DFT results

Formula	Symmetry	System	Functional	Remark	Result
K2NiF4-type Ca2SiO4	I4/mmm	N on O's site, site 4c at 0 0.5 0	hybrid DFT (HSE06)	-	ε(+/0) − E_v 1.02 eV; E_c − ε(+/0) 5.11 eV; ε(0/-) − E_v 2.18 eV; E_c − ε(0/-) 3.94 eV
C13H14Cl2N2Pb	P21/m	-	r2SCAN+rVV10	-	nearest-neighbour bond length d(H–C) 1.08 angstrom; nearest-neighbour bond length d(N–C) 1.34 angstrom; C–C nearest-neighbor distance 1.39 angstrom; nearest-neighbour bond length d(N–Pb) 2.66 angstrom; nearest-neighbour bond length d(H–Cl) 2.84 angstrom
ordered In₀.₅Al₀.₅N	#122	N interstitial (Nᵢ)	r2SCAN with HSE06 band edges	further charges may be stable	PL band width W(300 K) for electron capture by the +2 state 0.70 eV
Ba₆PdPt₂	#162	-	r2SCAN+rVV10	-	E_exf per unit area 32.9 meV/Å²; exfoliation energy per atom 196 meV per atom; exfoliation energy for a more favorable stacking order 33.1 meV/Å²; single-layer electronic density of states at the Fermi energy 0.83 per eV per atom; monolayer work function 2.52 eV
B82-AlZr₂	#194	dilute Nb dopant	DFT (r2SCAN)	it replaces Zr	solution energy referenced to the solute chemical potential at saturation 0.26 eV; volume change of the host lattice -6.2 Å³ per solute atom; E_bind of the solute with its most strongly bound neighboring vacancy 0.07 eV
monoclinic HfO2	P21/c	interstitial N next to interstitial N	PBE0	the host may rearrange around N_i–N_i(-4); N_i–N_i(-4) may not be converged; N_i(-3) can rearrange into a lower defect; the host may rearrange around N_i(-3); N_i can rearrange into a lower defect	pair binding energy ((Nᵢ-Nᵢ)⁴⁻ formed from Nᵢ³⁻ + Nᵢ⁻, isolated defects minus complex) 1.11 eV
Ba₄O₈RhSb	#65	O interstitial (Oᵢ), in the growth regime where the defect forms most readily	r2SCAN with HSE06 band edges	further charges may be stable	defect formation energy at mid-gap 1.96 eV
ordered Hg₀.₅Zn₀.₅Te	#115	Li incorporated on the Hg sublattice (Li_Hg)	r2SCAN+rVV10 with HSE06 band edges	-	ε(0/-) − E_v 0.02 eV; E_c − ε(0/-) 0.95 eV
AgIn₃Rh₂Y₃(101̄0) slab	#189	outermost layer half a layer of YAgIn, subsurface In	DFT (r2SCAN)	-	surface energy γ 1.2 J m-2
C7H6CuN5	P21	-	r2SCAN+rVV10	-	single-layer thickness (outermost atoms, center to center) 8.22 angstrom; interlayer d-spacing of the bulk 7.18 angstrom; closest atomic contact between neighboring layers 2.31 angstrom
BaGe₄O₉(101̄0) slab	#150	outermost layer O, subsurface O and BaGe₂O, from the bulk band edges	DFT (r2SCAN)	-	valence band maximum below the vacuum level 8.3 eV
simple cubic Bi(110) slab	-	outermost layer half a layer of Bi, subsurface Bi	r2SCAN+rVV10	-	Δz of surface Bi (positive away from the slab center) -0.07 angstrom
InP₃Rb₆S₁₄	#15	As incorporated on the S sublattice (As_S), Wyckoff position 8f (0.13, 0.39, 0.24), at the chemical potential limit most favorable to the defect	r2SCAN+rVV10 with HSE06 band edges	-	E_f(q = +1, E_F = E_VBM) 0.18 eV; E_f(q = 0, E_F = E_VBM) 0.85 eV; E_f(q = -1, E_F = E_VBM) 2.65 eV
RbCON4H	P-1	(010) surface, ending in Rb over O, from the bulk band edges	DFT (r2SCAN)	-	CBM depth below vacuum 0.3 eV
BaLa₂O₅Pt	#127	La antisite on the Ba site (La_Ba)	r2SCAN with HSE06 band edges	-	unpaired electron number in the q = +1 state 0.00; unpaired electron number in the q = 0 state 1; unpaired electron number in the q = -1 state 0.00
MgZn4S5	P3m1	interstitial H, in the growth that favours it most	r2SCAN with HSE06 band edges	-	defect formation energy at mid-gap 2.06 eV